DFT results

With PET-OMat-S (machine-learned potential), we obtain for trigonal AlAsO4 (space group P3121, trigonal) ((0001) in-plane biaxial strain of +1.5%) a strain energy of 1.236 meV per atom and an average in-plane stress (tensile positive) of 0.886 GPa.

Calculations on orthorhombic GeSi3 (space group Cmcm, orthorhombic) ((001) in-plane biaxial strain of -2.25%) with HSE yield a theoretical minimum vertical band gap of 0.786 eV.